Calculated properties

## second transition state in the aqueous oxidation of the Si-Si bond of Si(GeH3)(SiH3)(OH)-SiH3 (a cluster model of SiGe) by HO2⁻, 3 further explicit waters, etchant at 1 mol/L, multistep oxidation; at this point: Si-O forms, Si-Si breaks, O-O breaks and H transfer
B3LYP-D4/C-PCM results
interatomic distance r(Si-Si) for the bond to the departing group: 2.497 angstrom
magnitude of the imaginary frequency ν‡: 366 1/cm

## trigonal yttrium oxide fluoride, tungsten-for-yttrium substitution
r2SCAN with HSE06 band edges results
remark: spin-orbit coupling matters here, and is left out; less sure for a partly filled d or f shell; the host's gap may be too narrow
(3+/2+) CTL above the VBM: 2.72 eV
(3+/2+) CTL below the CBM: 3.92 eV
(2+/1+) CTL above the VBM: 3.37 eV
(2+/1+) CTL below the CBM: 3.27 eV
(1+/1−) CTL above the VBM: 5.03 eV
(1+/1−) CTL below the CBM: 1.61 eV

## reaction [Cr(H2O)6]³⁺ + HPO4²⁻ ⇌ [Cr(HPO4)(H2O)5]⁺ + H2O in aqueous solution, ligand, in any protonation state: phosphate
r2SCAN-D4/SMD//B3LYP-D4 with no outer waters results
remark: the same calculation in ωB97M-V/SMD missed its lab check; the method's mean absolute error on like measurements is 8.8 log units
log10 K_assoc at T = 25 °C: 27.9

## Cl/C54-TiSi2(111) (Si-terminated, 13.2 preadsorbed Si/nm²), supercell area of 1.36 nm²
rev-vdW-DF2 results
remark: this method missed its lab check on clean surfaces; the surface itself rearranges; an adsorbed state may be short-lived; the search may have missed a lower arrangement of the layer
adsorption energy E_ads (negative = bound): -3.38 eV
weakening of adsorption relative to the clean surface (positive if weaker): -0.09 eV

## polar orthorhombic (Pca21) HfO2 with Al on 3.12% of the cation sites and Nb on 3.12% of the cation sites, stress-free, one quasi-random Hf30AlNbO64 cell, lowest unconstrained path found for polarization reversal in 32 formula units
HSE06 on r2SCAN+rVV10 geometries results
theoretical band gap (at the transition state): 4.87 eV

## isolated neutral W–Pt atom pair, lowest electronic state found, unrestricted calculation
scalar-relativistic r2SCAN results
N_α − N_β at R = 1.6 Å: 2
N_α − N_β at R = 2 Å: 4
N_α − N_β at R = 2.2 Å: 4

## SiO2 (amorphous), reaction Si-O + H2S → Si-SH + H-O of one molecule with one Si-O bond, lowest-lying among such bonds considered
r2SCAN on r2SCAN+rVV10 geometries results
remark: the same calculation in r2SCAN+rVV10 missed its lab check on reaction energies; a learned potential made the glass
energy of the product minus that of the free molecule plus the empty glass: 0.25 eV

## the aqueous cleavage of the Si-N bond of Si(NHSiH3)(NH2)2-NH2 (a cluster model of silicon nitride) by HF2⁻, 3 further explicit waters, etchant at 1 mol/L, associative path
ωB97M-V/SMD//B3LYP-D4 results
remark: this method missed its lab check
electronic energy of the reactant complex relative to the isolated reactants: -49.8 kJ/mol
electronic energy of the first saddle point (Si–F bond formation) measured from the separated reactants: -49.8 kJ/mol
ΔE_el(separated reactants → intermediate adduct): -109.7 kJ/mol
electronic energy of TS2 (Si-N bond cleavage) relative to the separated reactants: -76.6 kJ/mol
electronic energy of the post-reactive complex measured from the reactants at infinite separation: -100.8 kJ/mol

## polar orthorhombic HfO2 (space group Pca2₁), (101) film, biaxial strain ε = -3%, uniform switching, oxygen passing through the cation planes via the Pbcm structure
r2SCAN+rVV10 results
remark: this method missed its lab check; real films switch at far lower fields
forward-switching intrinsic E_c, from the steepest gradient of the energy–polarization path: 14.6 MV/cm
theoretical intrinsic coercivity from the steepest slope of the polarization-reversal path, backward: 14.6 MV/cm

## bare Cu(111), (cyclopentadienyl)tris(dimethylamido)hafnium adsorbed on a full inhibitor layer of butyl(dimethylamino)dimethylsilane (bound by SiMe2(nBu)(NMe2) → SiC8H20N* + ½ H2; 1.3 per nm²), less one molecule per cell,, 1.48 nm² cell, gas at 10 Pa
transition-state theory on r2SCAN+rVV10 results
remark: not checked against measurements; with estimated vibrations
log10 of the fractional coverage of physisorbed or chemisorbed intact molecules in equilibrium with the gas at 250 °C, not counting reactions: -3.8

## bare Ru(0001) surface, ordered monolayer of the alcohol C18H38O (R-OH → RO* + ½ H2, R = octadecyl), 4.54 molecules per square nanometre, with 2 in the computational cell
rev-vdW-DF2 results
remark: this kind of calculation missed its lab check
monolayer thickness d between the uppermost atoms of the uncoated substrate and of the molecules, neglecting H: 19.5 angstrom

## one Sc atom on suspended single-layer 1H-WSe2 containing one W vacancy
rev-vdW-DF2 on r2SCAN+rVV10 geometries results
remark: the same calculation in r2SCAN+rVV10 missed its lab check
maximum binding energy over all sites, relative to the free atom (positive = bound): 9.71 eV
transition-state energy relative to the isolated atom, for passage through the sheet: -5.20 eV
energy at the most stable site relative to an adatom on the pristine sheet: -8.22 eV
saddle-point energy for permeation through the sheet, relative to an adatom on the pristine sheet: -3.71 eV

## reaction AlI* → Al* + I* on Al-terminated γ-TiAl(110)
harmonic transition-state theory on rev-vdW-DF2 results
remark: this method missed its lab check on barriers
log10(k_f/s⁻¹) at 200 °C: 4.5
log10(k_f/s⁻¹) at 300 °C: 5.9
log10(k_f/s⁻¹) at 400 °C: 6.9
base-10 logarithm of the per-site reverse rate constant in s⁻¹ at 300 °C and unit coverages: 12.1
log10 of the reactive sticking coefficient at 300 °C: 0.0

## amorphous Al2O3 with 7.2×10¹⁴ OH/cm², MoO2Cl2 adsorbed on a full inhibitor layer of pyridine (bound by pyridine → pyridine*; 0.9 per nm²), lateral cell area 1.11 nm², under 10 Pa of gas
transition-state theory on ωB97M-V//r2SCAN+rVV10 results
remark: not checked against measurements; one patch of a glass that a learned potential made; the slab has a lower form; with estimated vibrations
log10 of the fractional coverage of physisorbed or chemisorbed intact molecules in equilibrium with the gas at 400 °C, not counting reactions: -0.6

## wurtzite GaN (space group P63mc), Li on Ga's site, charge -2, no free-carrier scattering, 1e20 defects/cm³, 300 K, relaxation-time approximation
r2SCAN + T-matrix and Boltzmann transport results
remark: this method missed its lab check on dopants that give free carriers; the defect's scattering is probably a little low
ν at 50% cumulative κ_L: 2.2 THz
phonon MFP Λ at κ_cum/κ_L = 50%: 720 nm

## HfZrO4 (space group Pc), Pt on Hf's site, polar orthorhombic phase, Hf and Zr in alternate (001) planes, charge -2
r2SCAN meta-GGA results
Bader partial charge q on one zirconium atom lying 3.1 Å from the defect center: 2.65 e
Bader partial charge q on one oxygen atom lying 3.3 Å from the defect center: -1.25 e
Bader partial charge q on one oxygen atom lying 3.4 Å from the defect center: -1.35 e
Bader partial charge q on one zirconium atom lying 3.4 Å from the defect center: 2.65 e
Bader partial charge q on one oxygen atom lying 3.5 Å from the defect center: -1.34 e
Bader partial charge q on one oxygen atom lying 3.6 Å from the defect center: -1.32 e

## Ti2PbC (space group P63/mmc)
LAK results
remark: not checked against measurements
a-axis ρ₀λ figure of merit in the constant-mean-free-path approximation: 9.42 ×10⁻¹⁶ Ω m²
resistivity–mean free path product for transport along c, constant-λ approximation: 36.6 ×10⁻¹⁶ Ω m²
directionally averaged resistivity–mean free path product, constant-λ approximation: 12.5 ×10⁻¹⁶ Ω m²

## bare Ge(100) in the p(2×2) buckled-dimer reconstruction, surface Ge atom (bonded to 3 Ge, and to Al of the adsorbate; 0.2 Å below the adsorbate-free surface's top heavy atom; one of 2 alike) beside reacted AlMe2Cl (split into CH3AlCl (on Ge) and CH3 (on Ge)), adsorbed at a surface density of 0.78 × 10¹⁴ per cm²
r2SCAN on r2SCAN+rVV10 geometries results
remark: other products may be lower
Bader charge on Ge in the ground state: -0.42 e
QTAIM charge of Ge in the presence of the core hole, including the hole's charge: -0.65 e
difference between the highest and lowest initial-state Ge 3d5/2 shifts of like atoms: 0.19 eV

## BaCd (space group Pm-3m), crystal structure from r2SCAN
r2SCAN + SOC results
⟨v_F⟩: 6.75 ×10⁵ m/s

## single oxygen vacancy with an added SH unit near the amorphous Al2O3/amorphous InGaZnO4 heterointerface, distance from interface 1 into the amorphous InGaZnO4: 0.2 Å
HISS results
remark: one site in one model; a metastable level in HSE06; the passivant doesn't stay bonded at the defect; the same calculation in HSE06 missed its lab check
ε(+2/+1) − E_VBM, a-InGaZnO4: 1.70 eV

## bare Co(0001), HfCl4 adsorbed on a full inhibitor layer of ethanol (bound by EtOH → C2H5O* + ½ H2; 5.4 per nm²), 1.47 nm² cell, gas at 10 Pa
transition-state theory on optB88-vdW//r2SCAN+rVV10 results
remark: not checked against measurements; it binds more strongly between the inhibitors; rates may be too high at low temperature; with estimated vibrations
log10 of the fractional coverage of physisorbed or chemisorbed intact molecules in equilibrium with the gas at 250 °C, not counting reactions: -8.8

## gas-phase reaction Ge(NH2)4 → Ge(NH2)3 + NH2
a collision-limit estimate on ωB97M(2)//PBE0-D3(BJ) results
remark: not checked against measurements
log10 k_∞ (s⁻¹), upper bound, 200 °C: -22.3
log10 k_∞ (s⁻¹), upper bound, 300 °C: -15.1
log10 k_∞ (s⁻¹), upper bound, 400 °C: -10.0

## zinc-blende ZnTe, chlorine interstitial
r2SCAN+rVV10 with HSE06 band edges results
remark: a lower state may be missing
max. stable charge state q: 1 e
lowest charge state that is stable: -1 e

## SrTiO3/SrSnO3 superlattice (perovskite structure, (111) orientation), (m, n) = (1, 1) cation planes, relaxed to stress σ = 0, SG P21/c, pc axes a ≤ b ≤ c, single domain, T = 0 K, const. strain
GGA-PBEsol results
remark: the same calculation in r2SCAN+rVV10 missed its lab check; omits the quantum motion that keeps real SrTiO3 non-polar
⟨ε_s⟩: 31.4
zero-frequency relative permittivity along the layer normal: 29.6
total (electronic + ionic) dielectric constant along a: 31.2
total (electronic + ionic) dielectric constant along b: 31.5
static dielectric constant along c: 31.5

## AlN(10-10), with one F on each top Al and one H on each top N, etch step *AlF + *NH + HF(g) → *AlF-F + *NH-H (HF splitting its H-F bond over AlF and NH), 0.93 nm² cell
transition-state theory on rev-vdW-DF2//r2SCAN+rVV10 results
remark: not checked against measurements
common logarithm of the rate in s⁻¹ per empty site for crossing the barrier from the gas at 1 Torr and 25 °C: -17.8
common logarithm of the rate in s⁻¹ per empty site for crossing the barrier from the gas at 1 Torr and 250 °C: -9.2
common logarithm of the rate in s⁻¹ per empty site for crossing the barrier from the gas at 1 Torr and 600 °C: -4.6
log10 of the forward rate constant (s⁻¹) at 25 °C, starting from the adsorbed reactant: -15.2
log10 of the forward rate constant (s⁻¹) at 250 °C, starting from the adsorbed reactant: -3.7
log10 of the forward rate constant (s⁻¹) at 600 °C, starting from the adsorbed reactant: 2.4

## CoH(PF3)4 adsorbed on Al/Co-terminated CoAl(110)
optB88-vdW//rev-vdW-DF2 results
remark: the same calculation in rev-vdW-DF2 missed its lab check
adsorption energy E_ads (negative = bound): -0.72 eV
formation energy referenced to solid Co and gas-phase HF, PH3 and H2: -8.93 eV

## 4H-SiC (space group P63mc), As on Si's site next to interstitial C, 4H polytype, charge -1, on the Si site with 4 C at 1.89 to 1.90 Å, atom: As with 4 C at 1.74 to 1.94 Å, part of the defect
r2SCAN ΔSCF results
remark: such values missed their lab check
ΔE_B(As 3d) relative to As_Si (q = +1): -1.91 eV
As 3d BE shift due to initial-state effects, relative to the As-on-Si defect at q = +1: -1.78 eV
As 3d XPS shift due to final-state effects (referenced to arsenic substituting for silicon in the +1 charge state): -0.13 eV

## TiO2 (rutile), (111) film strained 25% of the way to the lattice of RhO2, space group Cmmm, the ideal rutile cell's axes a ≤ b
DFT-LDA results
remark: the same calculation in PBEsol on the r2SCAN+rVV10 structure missed its lab check
ε_∞,aa: 7.48
ion-clamped dielectric constant along b: 7.48
high-frequency dielectric constant along c: 8.85

## an O vacancy near the interface of amorphous HfO2 on amorphous InGaZnO4, 1.5 Å into the amorphous HfO2 from interface 2, total charge 0, reaction: the O vacancy + H2 → 2 H on its cations
HSE06 hybrid DFT results
remark: one path at one site in one model; the reactants have a lower arrangement; not checked against measurements
forward reaction barrier: 0.52 eV
reaction energy ΔE_r (E_FS − E_IS): -0.58 eV

## the aqueous cleavage of the Si-N bond of SiF3-NHSiH3 (a cluster model of silicon nitride) by HF2⁻, 3 further explicit waters, etchant at 1 mol/L, associative path
LC-ωPBE-D3(BJ)/SMD//B3LYP-D4 results
remark: this method missed its lab check; in ωB97M-V/SMD it lies below a neighboring minimum, so is no barrier from that side
relative free energy of the second transition structure (H transfer) at 25 °C, with the sum of the isolated reactants set to zero: -8.8 kJ/mol

## otherwise clean Si(001)-2×1, with its top layer of Ge, reaction GeH2* → GeH* + H* (decomposition of an adsorbed fragment; the group's H moves to a surface Ge atom that is two bonds from its site) bridging the two atoms of one dimer (Ge and Ge), 2.36 nm² cell
RPBE//r2SCAN+rVV10 results
remark: not checked against measurements; a state with two lone dangling bonds may have a lower, spin-polarized form
reaction energy, E(products) − E(reactants): 0.00 eV

## gas-phase DEA reaction SiHBrI + e⁻ → SiBrI⁻ + H
r2SCAN-D4//ωB97X-D3(BJ) results
remark: not checked against measurements
thermochemical onset at 0 K: 0.49 eV